Task: estimate the vdW-DF2 result for the (101) facet of Nb4WGe3 [I4/mcm, tetragonal] (11.4 Å film).
Answer: work function 4.44 eV

Q: What does HSE06 give for the (100) surface of HfCoSi [P4/nmm] (7.4 Å film)?
A: The work function is 4.03 eV.

Q: What does HSE06 give for the (110) facet of MnFe2PtNi2 [P4mm, tetragonal] (5.6 Å film) (remark: not the ground state)?
A: The work function is 4.45 eV.

Task: estimate the r2SCAN+D3(BJ)-ATM result for the (001) facet of TaNb4 [I4/m, tetragonal] (4.9 Å film).
Answer: work function 3.66 eV